Computed values

amorphous Zn60Ga28In12 oxide | r²SCAN (remark: a learned potential made the glass) | static dielectric constant: 13.3
amorphous As38Ge26Se36 | r²SCAN (remark: a learned potential made the glass) | static dielectric constant: 12.5
amorphous Si$_{0.62}$B$_{0.17}$Y$_{0.11}$Al$_{0.1}$O$_{1.32}$N$_{0.33}$ | r²SCAN (remark: a learned potential made the glass) | static dielectric constant: 6.31
amorphous H50Si50 at 1.691 g/cm³ | r²SCAN (remark: a learned potential made the glass) | static dielectric constant: 7.78
amorphous Al$_2$O$_3$-La$_2$O$_3$ (molar ratio 82:18) | r²SCAN (remark: a learned potential made the glass) | static dielectric constant: 12.6
amorphous Ge$_8$Se$_{61}$S$_{31}$ (at.%) | r²SCAN (remark: a learned potential made the glass) | static dielectric constant: 7.02
amorphous Ge$_{34}$Te$_{33}$S$_{33}$ (at.%) | r²SCAN (remark: a learned potential made the glass) | static dielectric constant: 12.8
amorphous Ta$_2$O$_5$–Y$_2$O$_3$–HfO$_2$–SiO$_2$ (22.3 mol% Ta$_2$O$_5$, 21.6 mol% Y$_2$O$_3$, 28.8 mol% HfO$_2$, 27.3 mol% SiO$_2$) | r²SCAN (remark: a learned potential made the glass) | static dielectric constant: 14.3
amorphous Al$_2$O$_3$–MgO (75.4 mol% Al$_2$O$_3$, 24.6 mol% MgO) | r²SCAN (remark: a learned potential made the glass) | static dielectric constant: 8.51
amorphous SnO$_2$-In$_2$O$_3$ (molar ratio 72.6:27.4) | r²SCAN (remark: a learned potential made the glass) | static dielectric constant: 14.4
amorphous Ta$_2$O$_5$–TiO$_2$–La$_2$O$_3$ (48.4 mol% Ta$_2$O$_5$, 41.3 mol% TiO$_2$, 10.3 mol% La$_2$O$_3$) | r²SCAN (remark: a learned potential made the glass) | static dielectric constant: 21.5
amorphous Al$_2$O$_3$–TiO$_2$–HfO$_2$ (53.8 mol% Al$_2$O$_3$, 38.5 mol% TiO$_2$, 7.7 mol% HfO$_2$) | r²SCAN (remark: a learned potential made the glass) | static dielectric constant: 11.8
amorphous As$_{24}$Sb$_{10}$Se$_{44}$S$_{22}$ (at.%) | r²SCAN (remark: a learned potential made the glass) | static dielectric constant: 12.3
amorphous B$_2$O$_3$–CaO (52.7 mol% B$_2$O$_3$, 47.3 mol% CaO) | r²SCAN (remark: a learned potential made the glass) | static dielectric constant: 7.44
amorphous Sn50Hf28Ga22 oxide | r²SCAN (remark: a learned potential made the glass) | static dielectric constant: 15.4
amorphous Sn60Al35In5 oxide | r²SCAN (remark: a learned potential made the glass) | static dielectric constant: 12.9